La2Si2O7 (lanthanum pyrosilicate) in C2/m by r2SCAN -> m_h* (∥ b) 1.6 m₀, hole eff. mass (25° from ab-plane normal) 3.5 m₀, hole effective mass m_h* at 25° from [100] 5.4 m₀
CaLaNS in R3m by r²SCAN shifted to the HSE06 gap -> zero-frequency electronic refractive index 2.41, high-frequency dielectric constant ε_∞ 5.83, refractive index at 589 nm 2.57, birefringence in the long-wavelength limit 0.071, optical anisotropy Δn (589 nm) 0.090, Abbe no. 11
Rb3Cm(PO4)2 in P-3m1 by r2SCAN -> calculated energy gap including spin-orbit interaction 3.71 eV
Sn4Au4Ti3 in I-42m by r2SCAN -> cell volume per atom 22.5 Å^3/atom
Ga2PtRhSr in P4/nmm by r2SCAN -> unscreened Drude plasma frequency ħω_p 4.42 eV, minimum unscreened plasma energy over polarizations 3.15 eV, energy of the lowest plasmon mode 12.60 eV, plasmonic figure of merit −ε′/ε″ at 633 nm 0.44, α_s (opaque sample) 38 %, visible light transmission (VLT) through a 10 nm film 26 %
Cu2ZrLa in P4/mmm by r2SCAN -> bulk resistivity times mean free path along the axis where the product is largest 14.0 ×10⁻¹⁶ Ω m², transport spin polarisation -6 %
Pt2LaSb2 in P4/nmm by r2SCAN -> ε_1 at 633 nm 2.4, imaginary part of the dielectric function at 633 nm 18
ordered AgIn0.5Ga1.5 in R-3m by r2SCAN -> average Bader volume per Ag atom 19.4 Å^3, average Bader volume per In atom 20.8 Å^3, average Bader volume per Ga atom 18.1 Å^3